First-principles data

Task: estimate the r²SCAN result for a neutral vacancy on the phosphorus sublattice (next to 1 Al and 3 In) in Al2 Ga1 In1 P4 (R3m) (supercell of 32 atoms) (remark: doubtful: the moment doesn't fit the electron count, so bands are partly filled on this k-mesh).
Answer: total spin moment ms of the cell 0.556 Bohr magnetons and maximum site-projected spin moment 0.060 Bohr magnetons

Q: What does r²SCAN+rVV10 give for a bismuth substitutional on molybdenum (site 4 of 4) in ordered MoS1.5Te0.5 (Pmm2) (1-in-8 replacement) (remark: doubtful)?
A: The total spin moment ms of the cell is 0.371 Bohr magnetons and the maximum site-projected spin moment is 0.100 Bohr magnetons.

Task: estimate the WC result for a neutral P-on-Fe antisite in grattarolaite (Fe3PO7) (R3m) (33-atom cell) (remark: not the ground state).
Answer: total spin moment ms of the cell 38 Bohr magnetons and maximum site-projected spin moment 3.932 Bohr magnetons

Task: estimate the r²SCAN result for a neutral Sb vacancy (next to 1 Ga and 3 In) in InGa3P2Sb2 (R3m) (32-atom cell) (remark: doubtful: the moment doesn't fit the electron count, so bands are partly filled on this k-mesh).
Answer: total spin moment ms of the cell 0.793 Bohr magnetons and maximum site-projected spin moment 0.067 Bohr magnetons

Task: estimate the r²SCAN+rVV10 result for a nitrogen substitutional on oxygen (2-fold site) in Bi1 Hf2 Na1 O6 (R3) (1-in-18 replacement).
Answer: total spin moment ms of the cell 1 Bohr magnetons and maximum site-projected spin moment 0.497 Bohr magnetons

Q: What does HSE give for a mercury substitutional on indium in ordered In0.5Ga0.5P (R-3m) (1-in-8 replacement) (remark: doubtful)?
A: The total spin moment ms of the cell is 0.000 Bohr magnetons and the maximum site-projected spin moment is 0.000 Bohr magnetons.

Q: What does WC give for a neutral vacancy on the rubidium sublattice (11-fold site) in Cu1 O7 Rb4 Si2 (P-1) (supercell of 28 atoms)?
A: The total spin moment ms of the cell is 1 Bohr magnetons and the maximum site-projected spin moment is 0.257 Bohr magnetons.

Q: What does GGA-PBEsol give for a neutral vacancy on the potassium sublattice in Ag1 Fr3 K2 Sb2 (R-3m) (supercell of 32 atoms) (remark: doubtful)?
A: The total spin moment ms of the cell is 0.235 Bohr magnetons and the maximum site-projected spin moment is 0.016 Bohr magnetons.

Task: estimate the GGA-PBEsol result for a neutral vacancy on the iodine sublattice (3-fold site) in vacancy-ordered double perovskite rubidium hexaiodotellurate(IV) (P4/mnc) (supercell of 36 atoms).
Answer: total spin moment ms of the cell 1 Bohr magnetons and maximum site-projected spin moment 0.342 Bohr magnetons

Q: What does r²SCAN+rVV10 give for a cobalt substitutional on nickel in Na2 Ni1 O2 (Cmc2_1) (1-in-6 replacement)?
A: The total spin moment ms of the cell is 3 Bohr magnetons and the maximum site-projected spin moment is 2.511 Bohr magnetons.

Task: estimate the r²SCAN result for a strontium substitutional on cesium in caesium hexachlororuthenate(IV) (Fm-3m) (1-in-8 replacement).
Answer: total spin moment ms of the cell 7 Bohr magnetons

Task: estimate the r²SCAN result for a tin substitutional on bismuth in Bi1 Cs2 Li1 (Cmcm) (1-in-8 replacement).
Answer: total spin moment ms of the cell 1 Bohr magnetons and maximum site-projected spin moment 0.243 Bohr magnetons

Q: What does GGA-PBEsol give for a neutral Li vacancy (site 2 of 2) in Li3IrO4 (P-1) (32-atom cell) (remark: doubtful: the moment doesn't fit the electron count, so bands are partly filled on this k-mesh)?
A: The total spin moment ms of the cell is 0.647 Bohr magnetons and the maximum site-projected spin moment is 0.771 Bohr magnetons.

Task: estimate the MS-B86bl result for a cadmium substitutional on aluminum in Al2 B5 N7 (Cm) (1-in-6 replacement).
Answer: total spin moment ms of the cell 0.999 Bohr magnetons and maximum site-projected spin moment 0.194 Bohr magnetons

Task: estimate the GGA-PBEsol result for a neutral vacancy on the aluminum sublattice in Al1 F6 Na1 Tl2 (Fm-3m) (supercell of 40 atoms).
Answer: total spin moment ms of the cell 1 Bohr magnetons

Q: What does r²SCAN+rVV10 give for a neutral copper interstitial in Cr2 Ge1 Mn1 S6 (R3) (supercell of 30 atoms)?
A: The total spin moment ms of the cell is 32 Bohr magnetons and the maximum site-projected spin moment is 4.301 Bohr magnetons.

Task: estimate the r²SCAN+rVV10 result for a neutral vacancy on the fluorine sublattice in Cr1 F1 Li2 O2 (P-3m1) (supercell of 24 atoms) (remark: not the ground state).
Answer: total spin moment ms of the cell 13 Bohr magnetons and maximum site-projected spin moment 2.603 Bohr magnetons

Q: What does MS-B86bl give for Li substituting for Si in hexagonal diamond Si (P63/mmc) (1 in 48) (remark: doubtful: the moment doesn't fit the electron count, so bands are partly filled on this k-mesh)?
A: The total spin moment ms of the cell is 1.501 Bohr magnetons and the maximum site-projected spin moment is 0.115 Bohr magnetons.

Q: What does r²SCAN give for a neutral vacancy on the gallium sublattice (next to 3 As and 1 P) in As2 Ga3 In1 P2 (P3m1) (supercell of 32 atoms) (remark: doubtful: the moment doesn't fit the electron count, so bands are partly filled on this k-mesh)?
A: The total spin moment ms of the cell is 1.108 Bohr magnetons and the maximum site-projected spin moment is 0.284 Bohr magnetons.

Task: estimate the r²SCAN result for neutral chromium on the titanium site in Cr2 Hf2 N5 Ti1 (R-3m) (supercell of 40 atoms) (remark: doubtful).
Answer: total spin moment ms of the cell 22.29 Bohr magnetons

Q: What does TASK give for a molybdenum substitutional on platinum in pyrite platinum dinitride (1-in-16 replacement) (remark: doubtful: the moment doesn't fit the electron count, so bands are partly filled on this k-mesh)?
A: The total spin moment ms of the cell is 2.54 Bohr magnetons and the maximum site-projected spin moment is 2.314 Bohr magnetons.

Q: What does r²SCAN give for Pt substituting for Cr in KCrO2 (C2/m) (1 in 8) (remark: doubtful: the run may have ended in a false, metastable or unconverged electronic or spin state)?
A: The total spin moment ms of the cell is 2.001 Bohr magnetons.

Task: estimate the GGA-PBEsol result for a gadolinium substitutional on yttrium in O6 Rh1 Sr3 Y1 (R-3c) (1-in-4 replacement).
Answer: total spin moment ms of the cell 7 Bohr magnetons and maximum site-projected spin moment 6.831 Bohr magnetons

Q: What does r²SCAN+D3(BJ) give for As substituting for S in MoSCl3 (P-1) (1 in 8)?
A: The total spin moment ms of the cell is 7 Bohr magnetons and the maximum site-projected spin moment is 0.768 Bohr magnetons.

Q: What does r²SCAN give for a neutral vacancy on the chlorine sublattice in Cl6 Ir1 K1 Ni1 (P312) (supercell of 27 atoms)?
A: The total spin moment ms of the cell is 4.999 Bohr magnetons and the maximum site-projected spin moment is 1.567 Bohr magnetons.

Task: estimate the r²SCAN+D3(BJ) result for a neutral vacancy on the potassium sublattice (7-fold site) in Br3 Cu1 K2 (Pnma) (supercell of 48 atoms).
Answer: total spin moment ms of the cell 1 Bohr magnetons and maximum site-projected spin moment 0.125 Bohr magnetons

Q: What does r²SCAN give for a thallium substitutional on zinc (site 4 of 6) in Ag1 Ga1 S5 Zn3 (P1) (1-in-12 replacement)?
A: The total spin moment ms of the cell is 1 Bohr magnetons and the maximum site-projected spin moment is 0.206 Bohr magnetons.

Task: estimate the r²SCAN+rVV10 result for Fe substituting for Si in chalcopyrite ZnSiAs2 (I-42d) (1 in 8).
Answer: total spin moment ms of the cell 4 Bohr magnetons and maximum site-projected spin moment 3.356 Bohr magnetons

Q: What does LDA give for a gold substitutional on magnesium in rocksaline MgMoN2 (1-in-8 replacement) (remark: doubtful)?
A: The total spin moment ms of the cell is 0.388 Bohr magnetons and the maximum site-projected spin moment is 0.122 Bohr magnetons.

Task: estimate the PBEsol+SOC result for a gold substitutional on beryllium in orthorhombic beryllium silicon nitride (1-in-8 replacement).
Answer: total spin moment ms of the cell 0.968 Bohr magnetons, maximum site-projected spin moment 0.342 Bohr magnetons and max. abs. orbital moment on a single atom 0.024 Bohr magnetons

Q: What does PBEsol+D3 give for a neutral Rb vacancy in RbCaCl3 (R3c) (30-atom cell)?
A: The total spin moment ms of the cell is 0.935 Bohr magnetons and the maximum site-projected spin moment is 0.149 Bohr magnetons.

Task: estimate the mBEEF result for an iron substitutional on magnesium in Ge1 La2 Mg1 O6 (R-3) (1-in-4 replacement).
Answer: total spin moment ms of the cell 4 Bohr magnetons and maximum site-projected spin moment 3.616 Bohr magnetons